[transition-state theory on HSE06-D3(BJ)//r²SCAN+rVV10] amorphous SiO₂ with 4.1 OH/nm², reaction [C2H3O2]* + Ru(EtCp)(NC4H4) → EtCp* + [C2H3O2]Ru(NC4H4) (Ru(EtCp)(NC4H4) = (ethylcyclopentadienyl)(pyrrolyl)ruthenium) at a full inhibitor layer of acetic acid (bound by AcOH + OH* → C2H3O2* + H2O; 3.4 per nm²), 1.45 nm² supercell, gas pressure 10 Pa (remark: not checked against measurements; a higher saddle may lie on the way; from a constrained structure, not a true saddle; one patch of a glass that a learned potential made; the by-product is still bonded; the slab has a lower form; with estimated vibrations): log10 of the net turnover frequency in s⁻¹ at 150 °C, neglecting competing reactions = -28.8, log10 of the net turnover frequency in s⁻¹ at 250 °C, neglecting competing reactions = -23.4, log10 of the net turnover frequency in s⁻¹ at 350 °C, neglecting competing reactions = -19.9
[transition-state theory on r²SCAN+rVV10] Ru (0001), bare, reaction C6H6N* + NH3 → aniline + NH2* at a full inhibitor layer of aniline (bound by aniline → C6H6N* + ½ H2; 1.9 per nm²), 1.57 nm² supercell, gas pressure 10 Pa (remark: this method missed its lab check on layers' densities and losses; the loss may only thin the layer): log10 of the net turnover frequency in s⁻¹ at 150 °C, neglecting competing reactions = -18.8, log10 of the net turnover frequency in s⁻¹ at 250 °C, neglecting competing reactions = -13.9, log10 of the net turnover frequency in s⁻¹ at 350 °C, neglecting competing reactions = -10.5, log10 of the net turnover frequency in s⁻¹ at 450 °C, neglecting competing reactions = -8.1
[transition-state theory on optB88-vdW//r²SCAN+rVV10] W (110), bare, reaction HfCl4 → HfCl3* + Cl* at a full inhibitor layer of 1,2,4-triazole (bound by triazole → C2H3N3*; 2.7 per nm²), less one molecule per cell,, 1.48 nm² supercell, gas pressure 10 Pa (remark: not checked against measurements; an unconfirmed saddle; the product can fall back, so it assumes a further step that takes 1 s; with estimated vibrations): log10 of the net turnover frequency in s⁻¹ at 150 °C, neglecting competing reactions = -1.9, log10 of the net turnover frequency in s⁻¹ at 250 °C, neglecting competing reactions = -1.5, log10 of the net turnover frequency in s⁻¹ at 350 °C, neglecting competing reactions = -1.2
[transition-state theory on r²SCAN+rVV10] amorphous Si3N4 with 4.3 F and 4.3 NH per nm², reaction Ru(tmm)(CO)3 → Ru(tmm)(CO)2* + CO (Ru(tmm)(CO)3 = tricarbonyl(trimethylenemethane)ruthenium), 1.16 nm² cell, gas at 10 Pa (remark: this method missed its lab check on sticking probabilities; its edge-sharing tetrahedra may be unusually reactive; one patch of a glass that a learned potential made; the slab has a lower form; with estimated vibrations): log10 of the net turnover frequency in s⁻¹ at 150 °C, neglecting competing reactions = -15.1, log10 of the net turnover frequency in s⁻¹ at 250 °C, neglecting competing reactions = -12.2, log10 of the net turnover frequency in s⁻¹ at 350 °C, neglecting competing reactions = -10.2, log10 of the net turnover frequency in s⁻¹ at 450 °C, neglecting competing reactions = -8.7
[transition-state theory on ωB97M-V//r²SCAN+rVV10] amorphous Al₂O₃ with 7.2 OH/nm², reaction O-[C4H12NSi]* + MoCp2H2 → O-MoH(C5H5)2* + [C4H12NSi]H (MoCp2H2 = bis(cyclopentadienyl)dihydridomolybdenum) at a full inhibitor layer of bis(dimethylamino)dimethylsilane (bound by SiMe2(NMe2)2 + H* → SiC4H12N* + C2H7N; 1.8 per nm²), 1.11 nm² supercell, gas pressure 10 Pa (remark: not checked against measurements; from a constrained structure, not a true saddle; one patch of a glass that a learned potential made; the separated products may be too high; the slab has a lower form; the true top may be higher; with estimated vibrations): log10 of the net turnover frequency in s⁻¹ at 150 °C, neglecting competing reactions = -26.1, log10 of the net turnover frequency in s⁻¹ at 250 °C, neglecting competing reactions = -21.3, log10 of the net turnover frequency in s⁻¹ at 350 °C, neglecting competing reactions = -18.0